First-principles data

At the r2SCAN+rVV10 level, BiInSn6Te8 (Fm-3m) shows a magnetic moment per atom of 0.00 μB per atom. According to DFT-r2SCAN, La3Nb8O24 (C2/m) has a bulk modulus of 193 GPa. According to r2SCAN+rVV10, orthorhombic CsH3Mg has an elongation of the equilibrium crystal habit of 1.07, an equilibrium crystal shape (ECS) flatness of 1.08, a dominant facet family's share of the equilibrium crystal shape (ECS) area of 21 %, an average surface energy of the equilibrium crystal shape of 0.40 J/m², a nanoparticle formation energy (size 5 nm) of -0.310 eV/atom and an equilibrium morphology sphericity of 0.94. According to DFT-r2SCAN, B8Br3Ir6Pd2 (P-1) has a bulk modulus of 41 GPa. At the DFT-r2SCAN level, B8CdO14Sr (Pmn21) shows a cell volume per atom of 8.2 Å3/atom. According to r2SCAN+rVV10, HgIn2S4Se2Sn (I41/amd) has a shear modulus G of 18 GPa and a Young's modulus of 48 GPa. At the DFT-r2SCAN level, LiV26N27 (P-6m2) shows a magnetic moment per atom of 0.00 μB per atom. At the G0W0 with spin-orbit coupling level, Hg2InLiS4 (Pmn21) shows a calculated energy gap of 2.06 eV. At the DFT-HSE06 level, Rb4Lu3BiO8 (P63/mmc) shows a calculated energy gap of 3.70 eV. According to DFT-r2SCAN, Hf5N4Pb2 (R-3m) has a calculated energy gap of 0.00 eV. According to NEVPT2, geikielite (MgO3Ti) has a d–d excitation energy to the ³T_2(F) state of nickel(II) of 1 eV, a d–d excitation energy to the ³T_1(F) state of nickel(II) of 1.69 eV and a Ni(II) ³T1(P) d–d band energy of 3.30 eV. According to r2SCAN with spin-orbit coupling, ZnTcO3F3 (Pmn21) has a valence-band-edge spin splitting calculated with r²SCAN of 0.000 meV, a r2SCAN k-linear spin-splitting coefficient at the VBM of 0.01 eV Å, a proportion of Rashba-type spin texture at the VB edge calculated with r²SCAN of 0.00 %, a conduction-band-edge spin splitting calculated with r²SCAN of 0.000 meV and a r²SCAN linear spin-splitting constant α_CBM of 0.06 eV Å. According to r2SCAN+rVV10, AsCoS (P213) has a shear modulus G of 123 GPa and a Young's modulus of 290 GPa. According to r2SCAN+rVV10, Ba31Se32 (Amm2) has a magnetic moment per atom of 0.00 μB per atom. At the DD-r2SCANH with spin-orbit coupling level, CuN3Si2 (Cmc21) shows a calculated energy gap of 3.90 eV. According to DFT-HSE06, SrGa12O19 (P63/mmc) has a calculated smallest direct gap of 3.99 eV and a calculated energy gap including spin-orbit interaction of 3.99 eV. At the DFT-r2SCAN level, AsNb3Si5 (001) (C2) (remark: on the NbSi2 side of (001), next to Nb and Si) shows a r²SCAN barrier height ΔE‡ for dissociating adsorbed H2 of 0.31 eV, a r2SCAN transition-state energy for H2 dissociation of -0.23 eV and a r²SCAN co-adsorption energy of adjacent H2 fragments of -0.40 eV. At the DFT-r2SCAN level, a neutral oxygen vacancy defect (Vac_O) in Ni2O12Th7 (P-3m1) (oxygen-rich environment) shows a defect formation energy of 6.33 eV. According to DFT-PBEsol, Mo2N3 (Cmcm) has an E_f of -0.38 eV/atom. According to DFT-r2SCAN, Ir4NbZn3 (001) (C2/m) (slab: large) has a r2SCAN-calculated hydrogen adsorption energy ΔE_H of 0.01 eV. According to DFT-r2SCAN, LuOs3ReTa3 (R-3m) has a calculated energy gap of 0.00 eV. According to r2SCAN+rVV10, In12Mg2PSn10Te23 (Imm2) has an E_f of -0.36 eV/atom. According to r2SCANh, AgBi11In20O48 (C2) (remark: the magnetic order is undecided) has a magnetic moment per atom of 0.03 μB per atom. According to DFT-r2SCAN, HfO4Pb (P2/c) (element: O) has a formation energy of a surface O vacancy of 0.41 eV.